Calculated properties

r2SCAN+rVV10 gives the reaction Si-O + NH3 → Si-NH2 + H-O of one molecule with one Si-O bond in amorphous silicon oxycarbide with 9% C and no H (modelled as Si42C10O64) (at one 1.67 Å bond picked for a low transition state, with the attacked Si bonded to 4 O, and the leaving O to 2 Si at an angle of 158° to the bond) (remark: not checked against measurements; the glass is a bond-switching model; other bonds change too) an energy of the pre-reaction complex relative to the gas-phase molecule and the bare glass of -1.15 eV.
rev-vdW-DF2 on r2SCAN+rVV10 geometries gives the reaction Si-H + HBr → Si-Br + H2 of one molecule with one Si-H bond in hydrogenated silicon nitride glass (SiN:H, H atomic fraction 20%) represented by Si44N62H26 (cleavage of one typical 1.48 Å bond between the attacked Si (bonded to 2 H, 2 N) and H (bonded to 1 Si)) (remark: not checked against measurements; the glass is a bond-switching model) an energy of the pre-reaction complex relative to the gas-phase molecule and the bare glass of 1.70 eV.
PBE0-D3(BJ) on r2SCAN+rVV10 geometries gives the reaction Si-O + HCl → Si-Cl + H-O of one molecule with one Si-O bond in Si27C18O45H54 model of porous organosilicate glass (SiCOH) with two methyls for every three silicon atoms (site selected for a low-energy activated complex, Si–O distance 1.64 Å, first shell of 3 O and 1 C for the attacked Si and 2 Si for the leaving O, Si–O–Si = 133°) (remark: not checked against measurements; the glass is a bond-switching model) an energy of the pre-reaction complex relative to the gas-phase molecule and the bare glass of -0.41 eV.
r2SCAN+rVV10 gives the reaction Si-H + H2 → Si-H + H2 of one molecule with one Si-H bond in hydrogenated amorphous silicon carbide (a-SiC:H, 42 at.% H, Si40C44H60 cell) (one 1.48 Å bond taken as typical, bond lengths at the attacked Si: 1.48 Å to H and 1.84, 1.88, 1.95 Å to C, outgoing H attached to 1 Si) (remark: not checked against measurements; the glass is a bond-switching model) an energy of the pre-reaction complex relative to the gas-phase molecule and the bare glass of 0.09 eV.
r2SCAN+rVV10 predicts that the reaction Si-H + NH3 → Si-NH2 + H2 of one molecule with one Si-H bond in hydrogenated amorphous silicon carbonitride (SiCN:H) with 21% H (modelled as Si46N32C26H28) (at one 1.49 Å bond picked for a low product, with the attacked Si bonded to 1 H, 2 N and 1 C, and the leaving H to 1 Si) (remark: not checked against measurements; the glass is a bond-switching model; this glass's gap and easiest reactions may be those of defects) has an energy of the pre-reaction complex relative to the gas-phase molecule and the bare glass of -0.41 eV.
rev-vdW-DF2 on r2SCAN+rVV10 geometries gives the reaction Al-O + NH3 → Al-NH2 + H-O of one molecule with one Al-O bond in HfAl2O5 in non-crystalline form (for one representative 1.85 Å Al–O bond, attacked Al coordinated by 5 O, leaving O by 3 Al, at 100° and 131° to the breaking bond) (remark: not checked against measurements; a learned potential made the glass; other bonds change too; the search is unsure in glasses with a metal) an energy of the pre-reaction complex relative to the gas-phase molecule and the bare glass of 0.86 eV.
rev-vdW-DF2 on r2SCAN+rVV10 geometries predicts that the reaction P=O + HF → P(F)-OH of one molecule with one P=O bond in BPSG with an atomic ratio B:P:Si = 3:2:14 (modeled as Si28B6P4O75) (attack on P with 4 O ligands, at one double bond of length 1.45 Å selected for a low TS, its O attached to 1 P) (remark: not checked against measurements; the glass is a bond-switching model) has an energy of the pre-reaction complex relative to the gas-phase molecule and the bare glass of -0.54 eV.
PBE0-D3(BJ) on r2SCAN+rVV10 geometries predicts that the reaction Si-O + HF → Si-F + H-O of one molecule with one Si-O bond in phosphorus-doped oxide (PSG) with 1 P per 8 Si (Si32P4O74 cell) (single site chosen for a low-energy product: bond length 1.63 Å, Si under attack with 4 O neighbors, departing O with 2 Si neighbors and a bond angle of 156°) (remark: not checked against measurements; the glass is a bond-switching model) has an energy of the pre-reaction complex relative to the gas-phase molecule and the bare glass of 0.10 eV.
r2SCAN+rVV10 predicts that the reaction Si-N + HF → Si-F + H-N of one molecule with one Si-N bond in amorphous SiOCN with 11% H (modelled as Si40O40N18C10H14) (at one 1.72 Å bond picked as typical, with the attacked Si bonded to 2 O and 2 N, and the leaving N to 3 Si at angles of 118° and 118° to the bond) (remark: not checked against measurements; the glass is a bond-switching model) has an energy of the pre-reaction complex relative to the gas-phase molecule and the bare glass of -0.34 eV.
rev-vdW-DF2 on r2SCAN+rVV10 geometries predicts that the reaction Si-Si + H2O → Si-OH + H-Si of one molecule with one Si-Si bond in Si-rich hydrogenated amorphous silicon nitride (a-SiN:H, 13 at.% H, Si52N56H16 supercell) (one scissile bond of 2.26 Å chosen for a low-energy transition state, 3 N and 1 Si around the attacked Si, 3 N and 1 Si around the leaving Si at 96°, 109° and 122° to the scissile bond) (remark: not checked against measurements; the glass is a bond-switching model) has an energy of the pre-reaction complex relative to the gas-phase molecule and the bare glass of -0.54 eV.
r2SCAN+rVV10 predicts that the reaction Si-O + H2 → Si-H + H-O of one molecule with one Si-O bond in amorphous SiO2 (OH/Si = 1/6, modeled as Si36O75H6) (representative scissile bond of 1.61 Å, attacked Si center 4-fold coordinated by O, departing O 2-fold by Si with a bond angle of 134°) (remark: not checked against measurements; the glass is a bond-switching model) has an energy of the pre-reaction complex relative to the gas-phase molecule and the bare glass of -0.09 eV.
r2SCAN+rVV10 gives the reaction Si-H + HF → Si-F + H2 of one molecule with one Si-H bond in hydrogenated amorphous SiCN with 39 atomic percent hydrogen (simulated as Si36N22C28H54) (Si–H 1.5 Å, one bond taken as typical, target Si bearing 1 H, 1 N and 2 C, outgoing H linked to 1 Si) (remark: not checked against measurements; the glass is a bond-switching model) an energy of the pre-reaction complex relative to the gas-phase molecule and the bare glass of -0.40 eV.